Calculated properties

Compound & Space group & System & Functional & Remark & Result \\
\hline
N$_{2}$NbTa & P321, #150 & - & PET-MAD-S 1.6 (machine-learned potential) & - & E$_{f}$ -1.30 eV atom⁻¹ \\
W4Se7S & Cm & - & LDA & doubtful: it includes the strain energy of another functional's geometry & E$_{f}$ -0.60 eV atom⁻¹ \\
BiCa$_{2}$ & I4/mmm, #139 & - & PBE & doubtful: it includes the strain energy of another functional's geometry & E$_{f}$ -0.77 eV atom⁻¹ \\
Pb2SiGeC4 & P3m1 & 1 + 1 superlattice & r²SCAN & doubtful: it includes the strain energy of another functional's geometry & E$_{f}$ 0.88 eV atom⁻¹ \\
AgBiLi$_{2}$ & Fm$\bar{3}$m, #225 & - & r2SCAN+D3(BJ) & doubtful: the cell's symmetry or starting geometry may have kept it from a lower structure & density of states N(E) averaged over approximately E$_{F}$ ± 0.4 eV 0.237 states/eV per atom \\
HfS$_{2}$SeTeZr & Pm, #6 & m/n superlattice, m = 1, n = 1 & LDA & - & calculated energy gap 0.00 eV \\
InGaSe2 & - & sheet, two layers, parallel, Se over Se & PBE+D3(BJ) & - & adhesion energy between the two layers 0.194 J/m² \\
Ag$_{2}$AlInTe$_{4}$ & I$\bar{4}$, #82 & m/n superlattice, m = 1, n = 1 & LDA & - & atomic volume 30.4 A^3/atom \\